Computed values

ωB97X-D3(BJ) predicts that the transition state of the gas-phase protolysis Pt(CH3)(cod)I + HI → Pt(cod)I2 + CH4 (singlet path; cod: 1,5-cyclooctadiene) has a d(Pt–C) of the breaking bond of 2.20 Å, a MBO of the breaking Pt–C bond of 0.62, a d(H–I) of the breaking bond of 1.96 Å, a MBO of the breaking H–I bond of 0.49, a d(Pt–I) of the forming bond of 3.11 Å and a MBO(Pt···I) for the bond being formed of 0.29.
ωB97X-D3(BJ) predicts that the transition state of the gas-phase silylation Pt(CH3)2(cod) + Si2Cl6 → Pt(SiCl3)(CH3)(cod) + SiCl3CH3 (singlet path, step 1 of 2; cod: 1,5-cyclooctadiene) has a Pt–C separation for the bond that undergoes scission in the reaction of 2.08 Å, a Pt–C Mayer BO (bond cleaved in the reaction) of 0.99, a length of the Si-Si bond cleaved in the reaction of 2.54 Å, a Mayer bond order of the Si-Si bond cleaved in the reaction of 0.73, a platinum–silicon distance for the bond that the reaction forms of 2.36 Å and a Mayer bond order of the Pt–Si bond formed in the reaction of 0.69.
ωB97X-D3(BJ) predicts that the bimolecular gas-phase insertion step SiCl₂ + Pt(CH₃)₂(CO)₂ → Pt(SiCl₂CH₃)(CH₃)(CO)₂ has a Pt···C distance for the cleaved bond in the product of 3.61 Å, a Mayer bond order (MBO) of the cleaved Pt–C bond in the product of 0.00, a product Pt-Si bond length (bond formed by the reaction) of 2.35 Å, a Pt-Si Mayer BO (bond formed, product) of 0.83, a product Si-C bond length (bond formed by the reaction) of 1.86 Å and a Si-C Mayer BO (bond formed, product) of 1.17.
ωB97X-D3(BJ) gives the gas-phase ligand exchange PtH2(MeCp)(CH3) + BH3 → PtH3(MeCp) + BH2CH3 a r(Pt–C) of the reacting bond in the first reactant of 2.06 Å, a Mayer bond order of the reacting Pt-C bond in the first reactant of 0.91, a q_Hirshfeld(Pt) in the first reactant of 0.34 e, a B–H bond length (reacting bond, second reactant) of 1.20 Å, a Mayer bond index for the B-H bond that reacts in the second reactant of 0.98 and a Hirshfeld charge of the boron atom in the second reactant of 0.18 e.
ωB97X-D3(BJ) predicts that the protolytic elimination of CH₄ from Pt(CH₃)₂(CO)₂ + CH₃CH₂OH to form Pt(CH₃CH₂O)(CH₃)(CO)₂ in the gas phase has a r(Pt–C) of the reacting bond in the first reactant of 2.09 Å, a Mayer bond order of the reacting Pt-C bond in the first reactant of 0.88, a q_Hirshfeld(Pt) in the first reactant of 0.27 e, a H–O bond length (reacting bond, second reactant) of 0.96 Å and a Mayer bond index for the H-O bond that reacts in the second reactant of 0.98.
ωB97X-D3(BJ) gives the transition state of the gas-phase ligand exchange Pt(MeCp)(CH3)3 + Al(C2H5)3 → Pt(C2H5)(MeCp)(CH3)2 + Al(C2H5)2(CH3) (2-step reaction in the singlet state, step 1) a Pt–C separation for the bond that undergoes scission in the reaction of 2.10 Å, a Pt–C Mayer BO (bond cleaved in the reaction) of 0.77, an Al–C separation for the bond that undergoes scission in the reaction of 1.98 Å, an Al–C Mayer BO (bond cleaved in the reaction) of 0.88, a platinum–carbon distance for the bond that the reaction forms of 2.90 Å and a Mayer bond order of the Pt–C bond formed in the reaction of 0.19.
ωB97X-D3(BJ) gives the transition state of the gas-phase insertion Pt(CH3)2(CO)2 + SiF2 → Pt(SiF2CH3)(CH3)(CO)2 (singlet path) a d(Pt–C) of the breaking bond of 2.31 Å, a MBO of the breaking Pt–C bond of 0.51, a d(Pt–Si) of the forming bond of 2.30 Å, a MBO(Pt···Si) for the bond being formed of 0.84, a d(Si–C) of the forming bond of 2.33 Å and a MBO(Si···C) for the bond being formed of 0.48.
ωB97X-D3(BJ) predicts that the transition state of the gas-phase ligand exchange Pt(CH3)2(cod) + SiH2I2 → Pt(CH3)(cod)I + SiH2ICH3 (singlet path, step 2 of 2; cod: 1,5-cyclooctadiene) has a Pt–C separation for the bond that undergoes scission in the reaction of 2.39 Å, a Pt–C Mayer BO (bond cleaved in the reaction) of 0.35, a Si–I separation for the bond that undergoes scission in the reaction of 3.45 Å, a Si–I Mayer BO (bond cleaved in the reaction) of 0.04, a platinum–iodine distance for the bond that the reaction forms of 2.68 Å and a Mayer bond order of the Pt–I bond formed in the reaction of 0.79.
ωB97X-D3(BJ) predicts that the reactant complex of the gas-phase ligand exchange PtH(CH3)(cod) + BH3 → PtH2(cod) + BH2CH3 (singlet; cod: 1,5-cyclooctadiene) has a Pt–C separation for the bond that undergoes scission in the reaction of 2.05 Å, a Pt–C Mayer BO (bond cleaved in the reaction) of 0.97, a B–H separation for the bond that undergoes scission in the reaction of 1.30 Å, a B–H Mayer BO (bond cleaved in the reaction) of 0.65, a platinum–hydrogen distance for the bond that the reaction forms of 1.87 Å and a Mayer bond order of the Pt–H bond formed in the reaction of 0.29.